Simulation summary

La-Ir-Rh-Hg compound La₂Ir₂RhHg [#12] by HSE12s => calculated energy band gap 0.00 eV
tantalum molybdenum nitride (TaMoN) [#8], (010) facet, thickness t = 7.3 Å by DFT (LDA) => D(E) averaged from about 0.2 eV below to about 0.2 eV above EF 0.644 states/eV per atom
Y₃SeS₂ [#164], neutral interstitial nitrogen (Nᵢ), 24-atom supercell by DFT-r2SCAN => D(E) averaged from about 0.4 eV below to about 0.4 eV above EF 0.382 states/eV per atom
Pt-Cu compound PtCu₃ [#221], lutetium substitutional on platinum (LuPt), substituted fraction x = 1/8 by vdW-DF2 (remark: doubtful: it includes the strain energy of another functional's geometry) => substitution energy E_sub -0.15 eV
SrTeF₆ [#12], (100) facet, thickness t = 8.9 Å by DFT-HSE06 => calculated lowest direct band-gap energy E_dir 6.218 eV
TiNi2 [P63/mmc] by DFT-HSE06 => calculated energy band gap 0.00 eV
Nb-Mo-Ru compound Nb₃MoRu₂ [#123], (110) facet, thickness t = 9.0 Å by PET-OMat-S (machine-learned potential) => specific surface energy 2.20 J/m^2
TaW₃S₂Se₆ [#187], antimony substitutional on selenium (SbSe) (site 2 of 3), x_Sb = 16.7% by optB88-vdW => D(E) averaged from about 0.4 eV below to about 0.4 eV above EF 0.378 states/eV per atom
aluminum gallium lead bromide (AlGaPbBr₆) [#146] by r²SCAN+D3(BJ) => harmonic average of the effective mass of holes over crystal directions 1.183 m0, G_VRH 4.70 GPa, Hill Young's modulus EH 12.06 GPa, elastic stiffness c11 20.18 GPa, elastic stiffness c12 6.45 GPa, elastic stiffness c13 3.28 GPa
TiTaNb [P3m1], W substituting for Ti, 1 in 9 by GAM => D(E) averaged from about 0.4 eV below to about 0.4 eV above EF 1.537 states/eV per atom
Heusler YCu₂In [#225], (110) facet, thickness t = 6.9 Å by r²SCAN+SOC => D(E) averaged from about 0.2 eV below to about 0.2 eV above EF 0.549 states/eV per atom
sodium nickel oxide (NaNiO₂) [#14], (010) facet, thickness t = 4.5 Å by DFT-PBEsol => workfunction 3.77 eV
barium indium oxide (BaIn₂O₄) [#227] by MS-B86bl => formation energy from the elements -1.78 eV per atom
lanthanum aluminum silicide (La₂AlSi) [#38], neutral aluminum self-interstitial (Alᵢ), 48-atom cell, chemical potentials of the pure elements by DFT-r2SCAN => formation enthalpy 1.93 eV
Y-Ir-Pt-Al compound Y₂IrPt₃Al₄ [#115], neutral antisite platinum on the iridium sublattice (PtIr), 40-atom cell, chemical potentials of the pure elements by DFT (LDA) (remark: doubtful: it includes the strain energy of another functional's geometry) => formation enthalpy -0.47 eV
Mg4PdPtH8 [Cmmm] by DFT (LDA) (remark: doubtful: it includes the strain energy of another functional's geometry) => ΔE_mix vs. I4/mmm Mg₂PdH₄ and I4/mmm Mg₂PtH₄ -0.608 meV per atom